DFT results

amorphous La2Si2O7, reaction La-O + HBr → La-Br + H-O of one molecule with one La-O bond, at one 2.4 Å bond picked for a low transition state, with the attacked La bonded to 9 O, and the leaving O to 1 Si and 2 La at angles of 103° and 134° to the bond, in the product by r2SCAN+rVV10 (remark: a learned potential made the glass; other bonds change too; the molecule falls apart with no barrier; the attacked bond doesn't fully break) => internuclear distance r between the attacked lanthanum and the leaving oxygen 2.65 Å, distance of the molecule's bromine atom from the attacked lanthanum atom 3.56 Å, distance between the Br of the molecule and the transferred H 2.17 Å, d(O_leaving–H_transferred) 1.00 Å